DFT results

Compound; Case; Theory; Remark; ΔBE(Mg 2p3/2) vs. the substrate peak [eV]
bare MgO (100) substrate; "surface Mg atom (bonded to 5 O, and to Cl of the adsorbate; 0.1 Å above the adsorbate-free surface's top heavy atom; one of 4 alike) beside intact adsorbed SiCl4, adsorbate coverage of 0.71 per nm²"; HSE06 ΔSCF on r²SCAN+rVV10 geometries; "its lab check passed, but had no case like this; a bond of the surface opens"; 0.91